formula	system	theory	remark	result
pristine Ni(111)	ordered monolayer of the thiol C10H5F17S (R-SH → RS* + ½ H2, R = 1H,1H,2H,2H-perfluorodecyl), 3.21 molecules per nm², 1 per cell	rev-vdW-DF2	this kind of calculation missed its lab check; such changes were mostly too negative	overlayer-induced change in work function ΔW -0.05 eV
amorphous Ga-Zn oxide (Ga:Zn = 5:1)	H atom (of a hydroxyl; nearest O at 1.001 and 1.63 Å; its O has Ga at 1.86 Å (which has 4 O), Ga at 1.89 Å (4 O)) at an O vacancy holding two H (charge +2; as one H on metal and a hydroxyl; the missing O was bonded to 3 Ga; nearest metals Ga at 1.6 Å, Ga at 2.6 Å, Ga at 3.0 Å, Ga at 3.3 Å and Ga at 3.3 Å)	HSE06 on r2SCAN geometries	such values missed their lab check, which had only other elements; a learned potential made the glass	²H QCC (C_Q) 0.194 MHz; quadrupolar asymmetry parameter η_Q 0.06
diffusion of the interstitial C along the coincidence interface of Al-terminated θ-CuAl2(001) with Ta-terminated WC-type TaN(0001)	matched at 3:15 surface cells, rotated by 15°, TaN strained by 0.1% and -3.7%	RPBE	the same calculation in r2SCAN missed its lab check; an idealized interface; some host atoms leave their sites in the lowest form	migration energy along [010] 1.12 eV; migration energy along [-100] 1.12 eV; migration barrier along the easiest direction, referenced to bulk 0.34 eV; migration barrier in the easiest direction minus the bulk's, plus the segregation energy -0.08 eV
zircon-type HfSiO4	F-Ti pair (F_O–Ti_Hf), charge -1, Cs symmetry, local vibrational mode: the only one, mainly a stretch of Si-F, in a phonon gap	RPBE at r2SCAN's lattice	its lab check passed, but had no case like this	harmonic wavenumber ν̃ 745 cm-1